## Nb4WSi3 (I4/mcm)
r2SCAN meta-GGA results
net magnetization: 0.00 Bohr magnetons per atom

## CoO2 (C2/m)
r2SCAN+U results
net magnetization: 0.00 Bohr magnetons per atom